Simulation summary

Within r2SCAN, the H–C complex (H_i–C_N) in hexagonal boron nitride (at the measured lattice, charge 0, C3v symmetry, local vibrational mode: the only one, mainly a stretch of C-H) is found to have a 1D anharmonic fundamental frequency along this mode of 2844 cm^-1, an anharmonic wavenumber of the first overtone of 5568 cm^-1, an anharmonic fundamental frequency with H replaced by D of 2100 cm^-1, a frequency ratio r = ω_H/ωD including anharmonicity of 1.354 and a percentage change in wavenumber from harmonic to anharmonic of -4.1 %.
Within r2SCAN, the H–vacancy complex (H_i–V_Si) in 4H-silicon carbide (4H polytype, charge -3, Cs symmetry, local vibrational mode: the highest of 3 found about its light atoms, mainly a stretch of C-H) (remark: further local modes may be missing) is found to have a 1D anharmonic fundamental frequency along this mode of 2777 cm^-1, an anharmonic wavenumber of the first overtone of 5390 cm^-1, an anharmonic fundamental frequency with H replaced by D of 2068 cm^-1, a frequency ratio r = ω_H/ωD including anharmonicity of 1.343 and a percentage change in wavenumber from harmonic to anharmonic of -5.3 %.
Within r2SCAN, the H–F complex (H_i–F_i) in bixbyite indium oxide (charge 0, C1 symmetry, local vibrational mode: the highest of 6, mainly a stretch of O-H) is found to have a 1D anharmonic fundamental frequency along this mode of 3251 cm^-1, an anharmonic wavenumber of the first overtone of 6281 cm^-1, an anharmonic fundamental frequency with H replaced by D of 2406 cm^-1, a frequency ratio r = ω_H/ωD including anharmonicity of 1.351 and a percentage change in wavenumber from harmonic to anharmonic of -6.0 %.
The H–Ca complex (H_i–Ca_Ga) in wurtzite gallium nitride (charge 0, Cs symmetry, local vibrational mode: the highest of 4, mainly a stretch of N-H) was studied in r2SCAN, where its 1D anharmonic fundamental frequency along this mode equals 3265 cm^-1, its anharmonic wavenumber of the first overtone equals 6373 cm^-1, its anharmonic fundamental frequency with H replaced by D equals 2413 cm^-1, its frequency ratio r = ω_H/ωD including anharmonicity equals 1.353 and its percentage change in wavenumber from harmonic to anharmonic equals -4.5 %.
Within r2SCAN, the H–S complex (H_i–S_O) in wurtzite zinc oxide (charge +1, Cs symmetry, local vibrational mode: the highest of 4 found about its light atoms, mainly a stretch of O-H) (remark: further local modes may be missing; the neighbours' giving way would lower it by roughly 1%) is found to have a 1D anharmonic fundamental frequency along this mode of 3243 cm^-1, an anharmonic wavenumber of the first overtone of 6238 cm^-1, an anharmonic fundamental frequency with H replaced by D of 2408 cm^-1, a frequency ratio r = ω_H/ωD including anharmonicity of 1.347 and a percentage change in wavenumber from harmonic to anharmonic of -6.7 %.
Within r2SCAN, the H–Sn complex (H_i–Sn_Ga) in zincblende gallium arsenide (F-43m, #216) (charge 0, C3v symmetry, local vibrational mode: the highest of 2, mainly a stretch of Sn-H) (remark: the neighbours' giving way would lower it by roughly 2%) is found to have a 1D anharmonic fundamental frequency along this mode of 1403 cm^-1, an anharmonic wavenumber of the first overtone of 2757 cm^-1, an anharmonic fundamental frequency with H replaced by D of 1005 cm^-1, a frequency ratio r = ω_H/ωD including anharmonicity of 1.395 and a percentage change in wavenumber from harmonic to anharmonic of -3.4 %.
Within r2SCAN, Sn on Hf's site next to interstitial H in monoclinic HfO2 (P21/c) (charge +1, C1 symmetry, local vibrational mode: the highest of 2, mainly a stretch of O-H) (remark: the neighbours' giving way would lower it by roughly 1%) is found to have a 1D anharmonic fundamental frequency along this mode of 3330 cm^-1, an anharmonic wavenumber of the first overtone of 6465 cm^-1, an anharmonic fundamental frequency with H replaced by D of 2460 cm^-1, a frequency ratio r = ω_H/ωD including anharmonicity of 1.354 and a percentage change in wavenumber from harmonic to anharmonic of -5.3 %.
The H–In complex (H_i–In_Sn) in rutile tin dioxide (P42/mnm, #136) (charge 0, C1 symmetry, local vibrational mode: the highest of 3, mainly a stretch of O-H) was studied in r2SCAN (remark: the neighbours' giving way would lower it by roughly 2%), where its 1D anharmonic fundamental frequency along this mode equals 3202 cm^-1, its anharmonic wavenumber of the first overtone equals 6158 cm^-1, its anharmonic fundamental frequency with H replaced by D equals 2377 cm^-1, its frequency ratio r = ω_H/ωD including anharmonicity equals 1.347 and its percentage change in wavenumber from harmonic to anharmonic equals -6.5 %.
N on O's site next to interstitial H in MgO (Fm-3m) (charge 0, C3v symmetry, local vibrational mode: the highest of 2, mainly a stretch of N-H) was studied in r2SCAN, where its 1D anharmonic fundamental frequency along this mode equals 3299 cm^-1, its anharmonic wavenumber of the first overtone equals 6429 cm^-1, its anharmonic fundamental frequency with H replaced by D equals 2444 cm^-1, its frequency ratio r = ω_H/ωD including anharmonicity equals 1.350 and its percentage change in wavenumber from harmonic to anharmonic equals -4.8 %.
The H–vacancy complex (H_i–V_N) in sinoite (disilicon dinitride oxide) (charge -2, C1 symmetry, local vibrational mode: the only one, mainly a stretch of Si-H) was studied in r2SCAN (remark: the neighbours' giving way would lower it by roughly 2%), where its 1D anharmonic fundamental frequency along this mode equals 1741 cm^-1, its anharmonic wavenumber of the first overtone equals 3433 cm^-1, its anharmonic fundamental frequency with H replaced by D equals 1259 cm^-1, its frequency ratio r = ω_H/ωD including anharmonicity equals 1.383 and its percentage change in wavenumber from harmonic to anharmonic equals -2.9 %.
The H–Si complex (H_i–Si_Al) in corundum (alumina) (charge 0, C1 symmetry, local vibrational mode: the highest of 3, mainly a stretch of Si-H) was studied in r2SCAN (remark: the structure may be metastable in r2SCAN; the neighbours' giving way would lower it by roughly 1%), where its 1D anharmonic fundamental frequency along this mode equals 2713 cm^-1, its anharmonic wavenumber of the first overtone equals 5371 cm^-1, its anharmonic fundamental frequency with H replaced by D equals 1961 cm^-1, its frequency ratio r = ω_H/ωD including anharmonicity equals 1.383 and its percentage change in wavenumber from harmonic to anharmonic equals -2.0 %.
F on O's site next to interstitial H in anatase TiO2 (I41/amd) (charge +2, C1 but nearly Cs symmetry, local vibrational mode: the highest of 2, mainly a stretch of O-H) was studied in r2SCAN (remark: the defect's name may not fit its relaxed structure), where its 1D anharmonic fundamental frequency along this mode equals 3389 cm^-1, its anharmonic wavenumber of the first overtone equals 6586 cm^-1, its anharmonic fundamental frequency with H replaced by D equals 2502 cm^-1, its frequency ratio r = ω_H/ωD including anharmonicity equals 1.355 and its percentage change in wavenumber from harmonic to anharmonic equals -5.1 %.
The H–P complex (H_i–P_Si) in β-silicon nitride (P63/m, #176) (charge -2, C1 symmetry, local vibrational mode: the highest of 2, mainly a stretch of N-H) was studied in r2SCAN (remark: the neighbours' giving way would lower it by roughly 3%), where its 1D anharmonic fundamental frequency along this mode equals 3127 cm^-1, its anharmonic wavenumber of the first overtone equals 6044 cm^-1, its anharmonic fundamental frequency with H replaced by D equals 2326 cm^-1, its frequency ratio r = ω_H/ωD including anharmonicity equals 1.344 and its percentage change in wavenumber from harmonic to anharmonic equals -5.9 %.
The H–N complex (H_i–N_O) in β-gallium oxide (charge 0, at a 3-fold site of O, Cs symmetry, local vibrational mode: the highest of 3, mainly a stretch of N-H) was studied in r2SCAN (remark: the neighbours' giving way would lower it by roughly 1%), where its 1D anharmonic fundamental frequency along this mode equals 2974 cm^-1, its anharmonic wavenumber of the first overtone equals 5694 cm^-1, its anharmonic fundamental frequency with H replaced by D equals 2217 cm^-1, its frequency ratio r = ω_H/ωD including anharmonicity equals 1.341 and its percentage change in wavenumber from harmonic to anharmonic equals -7.2 %.
Within r2SCAN, the H–N complex (H_i–N_Te) in zincblende zinc telluride (charge 0, C3v symmetry, local vibrational mode: the highest of 5, mainly a stretch of N-H) is found to have a 1D anharmonic fundamental frequency along this mode of 3198 cm^-1, an anharmonic wavenumber of the first overtone of 6241 cm^-1, an anharmonic fundamental frequency with H replaced by D of 2365 cm^-1, a frequency ratio r = ω_H/ωD including anharmonicity of 1.352 and a percentage change in wavenumber from harmonic to anharmonic of -4.4 %.
The H–N complex (H_i–N_C) in diamond (carbon) (charge 0, C3v symmetry, local vibrational mode: the highest of 2, mainly a stretch of C-H) was studied in r2SCAN, where its 1D anharmonic fundamental frequency along this mode equals 3257 cm^-1, its anharmonic wavenumber of the first overtone equals 6463 cm^-1, its anharmonic fundamental frequency with H replaced by D equals 2391 cm^-1, its frequency ratio r = ω_H/ωD including anharmonicity equals 1.362 and its percentage change in wavenumber from harmonic to anharmonic equals -3.0 %.
Within r2SCAN, the H–vacancy complex (H_i–V_Hf) in zircon-type hafnium silicate (charge -1, C1 symmetry, local vibrational mode: the highest of 3 found about its light atoms, mainly a stretch of O-H) (remark: further local modes may be missing; the neighbours' giving way would lower it by roughly 1%) is found to have a 1D anharmonic fundamental frequency along this mode of 3318 cm^-1, an anharmonic wavenumber of the first overtone of 6418 cm^-1, an anharmonic fundamental frequency with H replaced by D of 2460 cm^-1, a frequency ratio r = ω_H/ωD including anharmonicity of 1.348 and a percentage change in wavenumber from harmonic to anharmonic of -5.8 %.
The H–vacancy complex (H_i–V_In) in zincblende indium phosphide (charge -2, C3v symmetry, local vibrational mode: the highest of 3, mainly a stretch of P-H) was studied in r2SCAN, where its 1D anharmonic fundamental frequency along this mode equals 2251 cm^-1, its anharmonic wavenumber of the first overtone equals 4393 cm^-1, its anharmonic fundamental frequency with H replaced by D equals 1639 cm^-1, its frequency ratio r = ω_H/ωD including anharmonicity equals 1.374 and its percentage change in wavenumber from harmonic to anharmonic equals -4.5 %.
The H–N complex (H_i–N_O) in hexagonal lanthanum oxide (P-3m1, #164) (charge 0, at a 6-fold site of O, C3v symmetry, local vibrational mode: the highest of 2, mainly a stretch of N-H) was studied in r2SCAN, where its 1D anharmonic fundamental frequency along this mode equals 3237 cm^-1, its anharmonic wavenumber of the first overtone equals 6315 cm^-1, its anharmonic fundamental frequency with H replaced by D equals 2396 cm^-1, its frequency ratio r = ω_H/ωD including anharmonicity equals 1.351 and its percentage change in wavenumber from harmonic to anharmonic equals -4.6 %.
The H–vacancy complex (H_i–V_Si) in quartz (silica) (P3221, #154) (charge +1, C1 symmetry, local vibrational mode: the highest of 3 found about its light atoms, mainly a stretch of O-H) was studied in r2SCAN (remark: further local modes may be missing; may depend on the cell's size and k-points), where its 1D anharmonic fundamental frequency along this mode equals 3649 cm^-1, its anharmonic wavenumber of the first overtone equals 7137 cm^-1, its anharmonic fundamental frequency with H replaced by D equals 2689 cm^-1, its frequency ratio r = ω_H/ωD including anharmonicity equals 1.357 and its percentage change in wavenumber from harmonic to anharmonic equals -4.1 %.